DFT results

[r²SCAN+rVV10] a shorted capacitor of wurtzite Al0.67Sc0.33N (0001) between Pt(111) electrodes, 8 cation planes thick, ordered alloy with zigzag chains of the rarer cation, fcc Pt strained to fit the film, abrupt single-domain model, with Al in place of the metal of the electrode's first plane at its top interface, polarized toward the top interface (remark: the same calculation in HSE06 missed its lab check; an electrode reconstructed): electron SBH at the interface on the tail side of the polarization vector = 1.77 eV, conduction-band offset from the electrode Fermi level (P toward the interface) = 1.38 eV, p-type SBH (polarization away from the interface) = 1.43 eV, EF − EV at the interface that the polarisation points towards = 1.82 eV
[HSE06 band edges on the r²SCAN+rVV10 line-up] wurtzite ZnO(0001) capacitor with Ti(0001) electrodes under short-circuit boundary conditions, 8 cation planes, hcp Ti clamped to the film's in-plane lattice parameter, single-domain film (remark: this method missed its lab check; an electrode reconstructed; an interface reacted; carriers spilled into the film in r2SCAN+rVV10, so barriers and fields reflect a pinned band edge, not the interface): electron SBH at the interface on the tail side of the polarization vector = -0.43 eV, conduction-band offset from the electrode Fermi level (P toward the interface) = 0.25 eV, p-type SBH (polarization away from the interface) = 2.98 eV, EF − EV at the interface that the polarisation points towards = 2.29 eV
[PBEsol with a finer k-mesh on r²SCAN+rVV10 geometries] short-circuited CoSi2/o-Hf0.5Zr0.5O2/CoSi2 heterostructure (polar Pca2_1 phase, Si-terminated electrodes, all layers (001)-oriented), 8 cation planes thick, ordered alloy, fluorite-type CoSi2 strained to fit the film, abrupt single-domain model, polarization counted from cubic fluorite, with 1/2 O added for each outermost cation at its top interface, polarized away from the top interface (remark: the same calculation in HSE06 missed its lab check; the electrode is strained by up to 5.1%): electron SBH at the interface on the tail side of the polarization vector = 2.16 eV, conduction-band offset from the electrode Fermi level (P toward the interface) = 1.46 eV, p-type SBH (polarization away from the interface) = 1.85 eV, EF − EV at the interface that the polarisation points towards = 2.55 eV
[HSE06 band edges on the r²SCAN+rVV10 line-up] short-circuited Ru(0001)/ZrO2(111)/Ru(0001) capacitor with a polar Pca2_1 film, 6 cation planes thick, hcp Ru strained to fit the film, abrupt single-domain model, polarization counted from cubic fluorite, with 1/2 O added for each outermost cation at its top interface, polarized toward the top interface (remark: this method missed its lab check): electron SBH at the interface on the tail side of the polarization vector = 2.10 eV, conduction-band offset from the electrode Fermi level (P toward the interface) = 2.63 eV, p-type SBH (polarization away from the interface) = 3.44 eV, EF − EV at the interface that the polarisation points towards = 2.91 eV
[r²SCAN+rVV10] w-Al0.67Sc0.33N(0001) capacitor (Mo(110) electrodes, shorted, V = 0), 8 cation planes thick, ordered alloy with zigzag chains of the rarer cation, bcc Mo strained to fit the film, abrupt single-domain model, with 1/3 N added for each outermost cation at its top interface, polarized toward the top interface (remark: the same calculation in HSE06 missed its lab check): electron SBH at the interface on the tail side of the polarization vector = 1.05 eV, conduction-band offset from the electrode Fermi level (P toward the interface) = 1.58 eV, p-type SBH (polarization away from the interface) = 2.30 eV, EF − EV at the interface that the polarisation points towards = 1.78 eV
[LDA on r²SCAN+rVV10 geometries] a shorted capacitor of wurtzite Al0.86B0.14N (0001) between Nb-ended NbN(111) electrodes, 8 cation planes thick, ordered alloy with zigzag chains of the rarer cation, rock-salt NbN strained to fit the film, single domain (remark: the same calculation in HSE06 missed its lab check; an electrode reconstructed; an interface reacted): electron SBH at the interface on the tail side of the polarization vector = 1.76 eV, conduction-band offset from the electrode Fermi level (P toward the interface) = 2.15 eV, p-type SBH (polarization away from the interface) = 2.78 eV, EF − EV at the interface that the polarisation points towards = 2.38 eV
[LDA on r²SCAN+rVV10 geometries] w-Ga0.67Sc0.33N(0001) capacitor (Ag(111) electrodes, shorted, V = 0), tFE = 8 cation layers, ordered alloy (minority-cation zigzag chains), Ag (fcc) strained to the FE, abrupt interfaces, single domain (remark: the same calculation in HSE06 missed its lab check): electron SBH at the interface on the tail side of the polarization vector = 2.16 eV, conduction-band offset from the electrode Fermi level (P toward the interface) = 1.44 eV, p-type SBH (polarization away from the interface) = 0.90 eV, EF − EV at the interface that the polarisation points towards = 1.61 eV
[TASK on r²SCAN+rVV10 geometries] polar o-phase (Pca21) ZrO2 (111) layer between two grounded Au (111) contacts, 6 cation layers thick, fcc Au strained to match the film, abrupt interfaces, single domain, polarization referenced to cubic fluorite (remark: the same calculation in HSE06 missed its lab check; the electrode is strained by up to 6.8%; an electrode reconstructed): electron SBH at the interface on the tail side of the polarization vector = 2.61 eV, conduction-band offset from the electrode Fermi level (P toward the interface) = 2.21 eV, p-type SBH (polarization away from the interface) = 2.51 eV, EF − EV at the interface that the polarisation points towards = 2.91 eV
[HSE06 band edges on the r²SCAN+rVV10 line-up] w-AlN(0001) capacitor (Pt(111) electrodes, shorted, V = 0), 8 cation planes thick, fcc Pt strained to fit the film, single domain, with 1/3 F added for each outermost cation at its top interface, polarized toward the top interface (remark: this method missed its lab check; an electrode reconstructed): electron SBH at the interface on the tail side of the polarization vector = 3.54 eV, conduction-band offset from the electrode Fermi level (P toward the interface) = 2.94 eV, p-type SBH (polarization away from the interface) = 2.11 eV, EF − EV at the interface that the polarisation points towards = 2.71 eV
[HSE06 band edges on the r²SCAN+rVV10 line-up] short-circuited W(110)/HfO2(001)/W(110) capacitor with a polar Pca2_1 film, 8 cation planes thick, bcc W strained to fit the film, abrupt single-domain model, polarization counted from cubic fluorite, with 1 O removed for each outermost cation at its top interface, polarized away from the top interface (remark: this method missed its lab check): electron SBH at the interface on the tail side of the polarization vector = 2.14 eV, conduction-band offset from the electrode Fermi level (P toward the interface) = 2.80 eV, p-type SBH (polarization away from the interface) = 4.03 eV, EF − EV at the interface that the polarisation points towards = 3.37 eV
[RPBE on r²SCAN+rVV10 geometries] short-circuited metal-ferroelectric-metal capacitor with (001)-oriented Pca21 Hf0.5Zr0.5O2 and RuAl(110) electrodes, 10 cation layers thick, ordered alloy, CsCl-type RuAl strained to match the film, abrupt interfaces, single domain, polarization relative to cubic fluorite (remark: the same calculation in HSE06 missed its lab check): electron SBH at the interface on the tail side of the polarization vector = 1.45 eV, conduction-band offset from the electrode Fermi level (P toward the interface) = 1.51 eV, p-type SBH (polarization away from the interface) = 2.70 eV, EF − EV at the interface that the polarisation points towards = 2.64 eV
[spin-polarized r²SCAN+rVV10 on geometries relaxed without spin] short-circuited TiN(111)/Pca2_1-Hf0.5Zr0.5O2(001)/TiN(111) heterostructure with each electrode terminated by its Ti plane, 8 cation planes thick, ordered alloy, rock-salt TiN strained to fit the film, abrupt single-domain model, polarization counted from cubic fluorite, with Y in place of all the outermost cations and 1/2 O removed for each outermost cation at its top interface, polarized toward the top interface (remark: the same calculation in HSE06 missed its lab check): electron SBH at the interface on the tail side of the polarization vector = 0.78 eV, conduction-band offset from the electrode Fermi level (P toward the interface) = 0.53 eV, p-type SBH (polarization away from the interface) = 3.81 eV, EF − EV at the interface that the polarisation points towards = 4.06 eV